| crystal | symmetry | case | method | HSE06+G0W0 band gap [eV] | smallest direct QP gap between same-spin bands from one-shot GW on HSE06 [eV] | exchange splitting of the conduction band minimum from G0W0 on top of HSE06 [eV] | valence band edge spin splitting (HSE06+G0W0) [eV] |
|---|---|---|---|---|---|---|---|
| AgCoF3 | R-3 | start: HSE06 | G₀W₀@HSE06 | 4.38 | 4.61 | 0.13 | 0.92 |